Calculated properties

When EuGe2-type barium silicide is calculated with DFT (PBEsol), the density of states within about 0.2 eV of the Fermi level is 0.377 states/eV per atom. When ordered NiGe0.25Si0.75 [Pm] (-1% uniaxial strain along [010]) is calculated with DFT (PBEsol), the density of states within about 0.2 eV of the Fermi level is 0.285 states/eV per atom, the energy relative to the unstrained cell is 0.542 meV/atom and the uniaxial stress, positive in tension is -1.010 GPa.